Simulation summary

ZrMoCo6 (space group Pmm2)
functional: EAM (force field)
softest optical mode frequency at q = 0 (negative if unstable): 52.12 cm⁻¹

Ni2Cu3Al3 (space group P-6m2)
functional: EAM (force field)
softest optical mode frequency at q = 0 (negative if unstable): -66.67 cm⁻¹

RuIrNi (space group I4mm)
functional: PET-OMat-S (machine-learned potential)
softest optical mode frequency at q = 0 (negative if unstable): 152.8 cm⁻¹

anatase (TiO2), uniaxial strain ∥ [001]: -2.4%
functional: PET-MAD-S 1.6 (machine-learned potential)
softest optical mode frequency at q = 0 (negative if unstable): 113.9 cm⁻¹

MgCdZnO3 (space group P3m1)
functional: DFT-PBE
softest optical mode frequency at q = 0 (negative if unstable): 60.35 cm⁻¹

rutile-type ZrO2
functional: DFT-PBEsol
softest optical mode frequency at q = 0 (negative if unstable): 114.6 cm⁻¹
mean clamped-ion dielectric constant: 5.149
orientationally averaged refractive index in the long-wavelength limit: 2.269
double refraction (ne − no): 0.140
measured: ZrO2 (baddeleyite, P21/c): size of the birefringence = 0.07 (single crystal, at 589 nm); ZrO2 (phase not stated): electronic permittivity = 4.8 (refractive index squared), refractive index = 2.2 (average index)

Ca2ZnO3 (space group Immm)
functional: MACE-MPA-0 (machine-learned potential)
softest optical mode frequency at q = 0 (negative if unstable): -120.8 cm⁻¹

Ga3AlAs4 (space group Cm), ε_biax = -0.5% in the (001) plane
functional: MACE-MPA-0 (machine-learned potential)
softest optical mode frequency at q = 0 (negative if unstable): 63.92 cm⁻¹

InGaN2 (space group P-4m2), +1.8% [110]/[001] shear strain
functional: GFN1-xTB (tight binding)
softest optical mode frequency at q = 0 (negative if unstable): 103.0 cm⁻¹

Rb5AgTe3 (space group P-62m), using the K5AgTe3 cell parameters
functional: PET-OMat-S (machine-learned potential)
softest optical mode frequency at q = 0 (negative if unstable): -25.72 cm⁻¹

Ruddlesden-Popper Ba2SnO4 (space group I4/mmm), +3% biaxial strain in the (110) plane
functional: DFT-PBEsol
softest optical mode frequency at q = 0 (negative if unstable): 63.64 cm⁻¹
mean clamped-ion dielectric constant: 4.386
orientationally averaged refractive index in the long-wavelength limit: 2.094

MoAg (space group P-6m2)
functional: PW91
softest optical mode frequency at q = 0 (negative if unstable): 87.36 cm⁻¹

ZrNb3Si4 (space group Pmm2)
functional: PET-MAD-S 1.6 (machine-learned potential)
softest optical mode frequency at q = 0 (negative if unstable): -67.04 cm⁻¹

GaAlN2 (space group R3m), +2% biaxial strain in the (0001) plane
functional: PET-MAD-S 1.6 (machine-learned potential)
softest optical mode frequency at q = 0 (negative if unstable): 189.1 cm⁻¹

perovskite CsCdF3, ε_biax = -1% in the (001) plane
functional: DFT-r2SCAN
softest optical mode frequency at q = 0 (negative if unstable): 83.12 cm⁻¹

Ge2SSe (space group Pmn21)
functional: DFT (LDA)
softest optical mode frequency at q = 0 (negative if unstable): 46.94 cm⁻¹